Calculations on an O atom (bonded to 2 In and 2 Zn; to 2 In and 3 Zn without the defect; 2.59 Å from the defect) at an O vacancy (charge +2; the missing O was bonded to 1 In and 3 Zn; nearest metals Zn at 2.1 Å, Zn at 2.3 Å, In at 2.6 Å, Zn at 2.9 Å and Zn at 2.9 Å) in amorphous In-Zn-O with In:Zn = 1:2 with r2SCAN (remark: such values missed their lab check; a learned potential made the glass) yield a C_Q(¹⁷O) of -3.00 MHz and an EFG asymmetry parameter η of 0.39.
Calculations on the Ti adatom on Si-terminated C54 TiSi2(011) (top atoms shifted to the lowest form found in the cut's own cell, with a the shortest axis and c the longest) with PBEsol (remark: not checked against measurements; its lowest form is Si vacancy plus Si adatom plus Ti adatom; a lower form of the defect may exist; this form of the face wouldn't be stable in equilibrium) yield a ΔEf^eff vs. stoichiometric bulk at 300 °C of 0.29 eV.